Computed values

FeCoNi2 [Pmm2], +1.6% biaxial strain in the (010) plane | WC | total magnetic moment per atom: 1.41 μB per atom
WCo [Pm-3m] | DFT-PBEsol | total magnetic moment per atom: 0.00 μB per atom
AgCrS2 [R3m], ε_biax = +2% in the (0001) plane | PBE+U | total magnetic moment per atom: 0.75 μB per atom
BaSrMgReO6 [F-43m], -1.5% uniaxial strain along [001] | DFT-PBE | total magnetic moment per atom: 0.10 μB per atom
Sb2TiScO6 [Pmm2] | DFT-r2SCAN | total magnetic moment per atom: 0.07 μB per atom
CoBr2, ultrathin sheet, uniaxial ε = +1.6% along the shortest lattice translation | DFT-PBEsol | total magnetic moment per atom: 1.00 μB per atom
Fe2Ni [Fm-3m] | RPBE | total magnetic moment per atom: 2.20 μB per atom
La2Mn2O7 [Cmc21] | DFT-r2SCAN | total magnetic moment per atom: 0.55 μB per atom